Computed values

r²SCAN predicts that orthorhombic AgPSe (Pnma) has a maximum first-shell P–neighbour separation r_max of 2.400 Å.
r²SCAN predicts that TaNb3As2P2 (Cm) (+0.75% biaxial strain in the (001) plane) has a maximum first-shell P–neighbour separation r_max of 2.570 Å and an ε⊥ (normal to the (001) plane) of -0.652 %.